DFT results

Formula	System	Method	Remark	ETS − EIS, with the adsorbed state as initial state (IS) [eV]	ETS relative to the separated reactants [eV]
methylated amorphous SiO₂ with 2.8 × 10¹⁴ Si-CH₃/cm² and 1.4 × 10¹⁴ OH/cm² (SiOCH model)	reaction O-H* + EtI → O-C2H5* + HI (EtI = iodoethane), 1.45 nm² cell	HSE06-D3(BJ)//r2SCAN+rVV10	r2SCAN+rVV10 missed its lab check on barriers; one patch of a glass that a learned potential made; the slab may have a lower form	2.35	1.65